Simulation summary

At the r²SCAN level, Mo<sub>2</sub>Si in P-31m (-1.5% biaxial strain in the (0001) plane) shows a calculated VBM–CBM gap of 0.00 eV.